Calculated properties

Within DFT-PBE, Cu2GaAlS4 in I-4 is found to have a volume of 19.0 Å³ per atom.
rhombohedral GeSi6C6Sn in R3m (-1% [11-20] uniaxial strain) was studied in MACE-MPA-0 (machine-learned potential) (remark: doubtful), where its energy relative to the unstrained cell equals 0.924 meV/atom and its uniaxial stress, positive in tension equals -2.406 GPa.
orthorhombic HfTiFe2H2 in Amm2 (+1.6% biaxial strain parallel to (001), zero out-of-plane strain) was studied in DFT-PBE, where its density of states within about 0.2 eV of the Fermi level equals 0.788 states/eV per atom, its spin polarisation near the Fermi level equals -15.00 %, its energy relative to the unstrained cell equals 6.368 meV/atom and its mean in-plane stress, positive in tension equals 5.940 GPa.
CrCo3Tl2Se4 in P-4m2 was studied in rev-vdW-DF2 (remark: doubtful), where its volume equals 20.2 Å³ per atom.
tetragonal PbSnSSe in P4/mmm (uniaxial ε_[110] = +2%, ε⊥ = 0) was studied in DFT (LDA) (remark: without LO-TO splitting), where its top optical phonon equals 117 cm⁻¹.
orthorhombic MgCd2HgSe4 in Pmm2 (-1.5% [010] uniaxial strain) was studied in DFT-PBE (remark: doubtful), where its hole mass (harmonic mean over directions) equals 0.578 m_e.
Within CHGNet 0.3.0 (machine-learned potential), cubic Sr2GaVO6 in Fm-3m (remark: without LO-TO splitting) is found to have a top optical phonon of 839 cm⁻¹.
rhombohedral RhAl5 in R-3c was studied in MACE-MPA-0 (machine-learned potential), where its energy of formation equals -0.34 eV per atom.
monoclinic HfZr3O8 in P2 was studied in DFT-HSE06, where its calculated smallest direct gap equals 6.087 eV.
cubic WO3 in Pm-3m (+1.5% biaxial strain parallel to (110), zero out-of-plane strain) was studied in DFT-PBE, where its energy relative to the unstrained cell equals 10.38 meV/atom and its mean in-plane stress, positive in tension equals 7.571 GPa.
cubic CoAl in P2_13 was studied in SevenNet-0 (machine-learned potential), where its bulk modulus equals 150 GPa. As measured, CoAl (CsCl type, Pm-3m) has a bulk modulus of 162 GPa.
α-Ta was studied in DFT-r2SCAN, where its density of states within about 0.2 eV of the Fermi level equals 1.255 states/eV per atom, its mean Fermi velocity equals 6.181 10⁵ m/s, its shear modulus (Hill average) equals 67.15 GPa, its Young's modulus (Hill average) equals 181.6 GPa, its elastic constant C11 equals 276.4 GPa and its elastic constant C12 equals 169.1 GPa. Measurements on Ta (Im-3m) find a shear modulus of 70 GPa, a Young's modulus of 186 GPa (wire), a C11 of 267 GPa (single crystal, 300 K) and a C12 of 157 GPa (cubic, single crystal, 298 K, adiabatic).
hexagonal Ba6GeN2Te in P-6m2 ((0001)-plane biaxial strain: +0.5%) was studied in HSE06@PBE (remark: doubtful: the k-points may have missed a band edge, or a crossing of bands), where its calculated band gap equals 0.72 eV.
Within DFT-PBEsol, a sheet of Sb2SeTe2 (ε_biax = +1% in plane) (remark: doubtful) is found to have an ionization potential of 5.53 eV.
Within DFT-PBEsol, GaIn3Sb4 in Amm2 is found to have a volume of 33.1 Å³ per atom.
Within DFT-PBEsol, hexagonal NbW4MoC6 in P-6m2 ((0001)-plane biaxial strain: -3%) is found to have a lattice constant a of 2.829 Å, a lattice constant c of 17.22 Å, a density of 13.86 g/cm³, a mean distance to the nearest neighbour of 2.160 Å, a shortest distance from W to its first shell of neighbours of 2.138 Å and a longest distance from W to its first shell of neighbours of 2.183 Å.
monoclinic Ag3Cu3Sn2 in Pm (+1% [001] uniaxial strain) was studied in DFT-r2SCAN, where its volume equals 16.6 Å³ per atom.
KBBF (KBe2BO3F2) (-2.25% biaxial strain parallel to (0001), zero out-of-plane strain) was studied in DFT-PBE (remark: without LO-TO splitting), where its top optical phonon equals 1333 cm⁻¹.
Within DFT (LDA), K2NaScF6 in P4/mmm (remark: doubtful) is found to have a mean electron mass of 4.15 electron masses.
tetragonal BaPbRu2O6 in I-42m was studied in DFT-PBEsol, where its net moment equals 0.33 μB per atom.
Within DFT-PBEsol, trigonal ZrSi3C4 in P3m1 is found to have a calculated band gap of 0.66 eV.
Within CHGNet 0.3.0 (machine-learned potential), tetragonal WGe2 in I4/mmm (remark: without LO-TO splitting) is found to have a top optical phonon of 200 cm⁻¹.
Within DFT-PBEsol, tetragonal NaCuHgTe2 in P-4m2 (remark: without LO-TO splitting) is found to have a top optical phonon of 234 cm⁻¹.
rock-salt LaP ((001)-plane biaxial strain: +1.2%) was studied in DFT-PBE, where its lowest optical phonon at the zone centre (negative if imaginary) equals 133.2 cm⁻¹.